Task: estimate the CCSD(T)//PBE0-D3(BJ) result for the gas-phase reaction InMe2(dmp) + NH3 → InMe(NH2)(dmp) + CH4 (dmp: 3-dimethylaminopropyl) (remark: not checked against measurements; the barrier from the reactants' complex may be much higher).
Answer: activation enthalpy at 298 K (one step, from separated reactants) 102.8 kJ/mol

Q: What does ωB97X-D3(BJ) give for gaseous InBr2I (name: dibromoiodoindium)?
A: The zero-point energy is 0.061 eV.

Q: What does r2SCAN+rVV10 give for a bilayer of WSSe (S-W-Se from the bottom) on WSSe (Se-W-S from the bottom) midway between AbA BcB and AbA CaC stacking (stacking listed bottom to top, anions in uppercase) (remark: not checked against measurements)?
A: The energy relative to AbA BcB stacking is 15.25 meV per unit cell and the interlayer spacing between the facing atomic planes is 3.199 Å.

Q: What does rev-vdW-DF2 give for H diffusion into the Cu(111) surface (hydrogen coverage 2.0 nm⁻², from the most favorable site on the surface to the most favorable one at most 2.15 Å beneath it)?
A: The overall barrier (without zero-point energy) is 0.75 eV, the zero-point correction to the barrier is 0 eV and the rate prefactor (300 °C) is 9e+12 s⁻¹.